First-principles data

hafnium niobium vanadium oxide (Hf2NbVO8) [Cmm2] by PBEsol → density 7.499 g/cm³, mean distance to the nearest neighbour 1.997 Å, lattice constant a 6.676 Å, lattice constant b 6.717 Å, lattice constant c 6.210 Å, mean distance from the Nb site to its 6 nearest neighbours 1.995 Å
lanthanum scandium bismuth oxide (La2ScBiO6) [Fm-3m] by r2SCAN (remark: doubtful: the gap is so narrow that the bands may be inverted) → mean electron mass 1.15 m_e